Relaxed structures from a DFT study of these cases:
- interstitial C in Al2Ca (Fd-3m)
- the rearranged defect that began as C on Ca's site in Al2Ca (Fd-3m)
- off-center C on Al's site in Al2Ca (Fd-3m)

They can include metastable forms and reference structures, such as a clean host or a free molecule. Learned potentials proposed many of the starting structures, and made any amorphous part.

A periodic cell (Al127CCa64), relaxed in r2SCAN:
192
Lattice="0 -15.9674 0 -15.9674 0 0 0 0 -15.9674" pbc="T T T"
Ca -7.978 -15.959 -15.959
Ca -11.973 -3.988 -15.963
Ca -11.958 -11.96 -15.912
Al -10.952 -14.986 -14.986
Al -2.992 -14.975 -14.975
Al -0.998 -12.977 -14.977
Al -14.96 -10.986 -14.968
Al -6.965 -10.972 -14.982
Al -12.975 -8.966 -14.967
Al -4.98 -8.981 -14.975
Al -10.98 -6.987 -14.965
Al -2.993 -6.984 -14.975
Al -8.986 -4.996 -14.963
Al -0.997 -4.984 -14.971
Al -14.969 -2.992 -14.968
Al -6.993 -2.994 -14.963
Al -12.972 -0.988 -14.957
Al -4.993 -1.001 -14.971
Al -9.023 -12.94 -14.904
Ca -13.982 -13.987 -13.987
Ca -5.971 -13.986 -13.986
Ca -1.986 -9.977 -13.975
Ca -13.974 -5.979 -13.973
Ca -5.992 -5.993 -13.972
Ca -9.98 -1.98 -13.956
Ca -1.997 -1.998 -13.97
Ca -9.948 -9.954 -13.943
Al -0.998 -14.977 -12.977
Al -2.977 -12.982 -12.982
Al -13.063 -10.994 -12.998
Al -4.939 -10.973 -12.988
Al -14.969 -8.966 -12.965
Al -6.956 -8.98 -12.974
Al -1.003 -6.977 -12.973
Al -10.979 -4.994 -12.97
Al -2.997 -4.99 -12.977
Al -12.968 -2.985 -12.969
Al -4.997 -2.993 -12.975
Al -14.966 -0.998 -12.974
Al -6.996 -0.991 -12.967
Al -9.023 -14.904 -12.94
Al -9.002 -7.038 -12.946
Al -10.819 -12.45 -12.45
Ca -11.958 -15.912 -11.96
Ca -7.787 -12.016 -12.016
Ca 0 -11.974 -11.974
Ca -12.006 -7.983 -11.979
Ca -3.984 -7.983 -11.976
Ca -7.994 -4.012 -11.973
Ca -0.001 -3.988 -11.976
Ca -3.987 -0.007 -11.977
C -9.861 -11.118 -11.118
Al -14.96 -14.968 -10.986
Al -6.965 -14.982 -10.972
Al -13.063 -12.998 -10.994
Al -4.939 -12.988 -10.973
Al -2.977 -10.977 -10.977
Al -9.106 -9.161 -11.039
Al -1.002 -8.975 -10.975
Al -14.975 -6.981 -10.976
Al -6.987 -7.013 -10.985
Al -12.974 -4.985 -10.978
Al -4.995 -5 -10.98
Al -10.977 -2.99 -10.976
Al -3.009 -3.005 -10.976
Al -8.982 -0.988 -10.973
Al -0.99 -0.994 -10.977
Ca -1.986 -13.975 -9.977
Ca -9.948 -13.943 -9.954
Ca -14.012 -9.966 -9.966
Ca -5.964 -9.979 -9.979
Ca -9.987 -6.024 -9.991
Ca -1.997 -5.985 -9.98
Ca -13.966 -1.99 -9.981
Ca -5.99 -2.003 -9.978
Al -9.106 -11.039 -9.161
Al -12.975 -14.967 -8.966
Al -4.98 -14.975 -8.981
Al -14.969 -12.965 -8.966
Al -6.956 -12.974 -8.98
Al -1.002 -10.975 -8.975
Al -2.991 -8.979 -8.979
Al -12.99 -6.988 -8.995
Al -4.995 -6.991 -8.984
Al -14.974 -4.983 -8.981
Al -6.996 -5.007 -8.986
Al -8.983 -3.001 -8.985
Al -0.992 -2.995 -8.985
Al -10.974 -0.991 -8.982
Al -2.989 -1.001 -8.983
Al -10.964 -8.931 -8.931
Ca -12.006 -11.979 -7.983
Ca -3.984 -11.976 -7.983
Ca -7.987 -8.013 -8.013
Ca -0.01 -7.978 -7.978
Ca -11.974 -3.992 -7.989
Ca -3.995 -3.995 -7.981
Ca -15.966 -0.001 -7.977
Ca -7.981 -0.001 -7.983
Al -10.98 -14.965 -6.987
Al -2.993 -14.975 -6.984
Al -1.003 -12.973 -6.977
Al -9.002 -12.946 -7.038
Al -14.975 -10.976 -6.981
Al -6.987 -10.985 -7.013
Al -12.99 -8.995 -6.988
Al -4.995 -8.984 -6.991
Al -10.973 -6.984 -6.984
Al -2.997 -6.985 -6.985
Al -8.979 -4.994 -6.991
Al -1.002 -4.988 -6.983
Al -14.968 -2.993 -6.984
Al -6.988 -2.997 -6.987
Al -12.972 -0.998 -6.982
Al -4.988 -1 -6.986
Ca -13.974 -13.973 -5.979
Ca -5.992 -13.972 -5.993
Ca -9.987 -9.991 -6.024
Ca -1.997 -9.98 -5.985
Ca -13.978 -5.989 -5.989
Ca -5.995 -5.993 -5.993
Ca -9.98 -1.995 -5.988
Ca -1.996 -1.998 -5.986
Al -8.986 -14.963 -4.996
Al -0.997 -14.971 -4.984
Al -10.979 -12.97 -4.994
Al -2.997 -12.977 -4.99
Al -12.974 -10.978 -4.985
Al -4.995 -10.98 -5
Al -14.974 -8.981 -4.983
Al -6.996 -8.986 -5.007
Al -8.979 -6.991 -4.994
Al -1.002 -6.983 -4.988
Al -10.982 -5.007 -5.007
Al -2.998 -4.989 -4.989
Al -12.964 -2.992 -4.99
Al -4.994 -2.996 -4.988
Al -14.967 -1 -4.986
Al -6.989 -0.998 -4.993
Ca -11.973 -15.963 -3.988
Ca -7.994 -11.973 -4.012
Ca -0.001 -11.976 -3.988
Ca -11.974 -7.989 -3.992
Ca -3.995 -7.981 -3.995
Ca -7.992 -3.994 -3.994
Ca 0.001 -3.992 -3.992
Ca -3.996 -0.001 -3.991
Al -14.969 -14.968 -2.992
Al -6.993 -14.963 -2.994
Al -12.968 -12.969 -2.985
Al -4.997 -12.975 -2.993
Al -10.977 -10.976 -2.99
Al -3.009 -10.976 -3.005
Al -8.983 -8.985 -3.001
Al -0.992 -8.985 -2.995
Al -14.968 -6.984 -2.993
Al -6.988 -6.987 -2.997
Al -12.964 -4.99 -2.992
Al -4.994 -4.988 -2.996
Al -10.977 -2.978 -2.978
Al -2.996 -2.995 -2.995
Al -8.981 -0.995 -2.994
Al -1.001 -0.999 -2.993
Ca -9.98 -13.956 -1.98
Ca -1.997 -13.97 -1.998
Ca -13.966 -9.981 -1.99
Ca -5.99 -9.978 -2.003
Ca -9.98 -5.988 -1.995
Ca -1.996 -5.986 -1.998
Ca -13.971 -1.993 -1.993
Ca -5.991 -1.996 -1.996
Al -12.972 -14.957 -0.988
Al -4.993 -14.971 -1.001
Al -14.966 -12.974 -0.998
Al -6.996 -12.967 -0.991
Al -8.982 -10.973 -0.988
Al -0.99 -10.977 -0.994
Al -10.974 -8.982 -0.991
Al -2.989 -8.983 -1.001
Al -12.972 -6.982 -0.998
Al -4.988 -6.986 -1
Al -14.967 -4.986 -1
Al -6.989 -4.993 -0.998
Al -8.981 -2.994 -0.995
Al -1.001 -2.993 -0.999
Al -10.968 -0.982 -0.982
Al -2.994 -1 -1
Ca -3.987 -11.977 -0.007
Ca -15.966 -7.977 -0.001
Ca -7.981 -7.983 -0.001
Ca -3.996 -3.991 -0.001
Ca -0.002 -0.004 -0.004
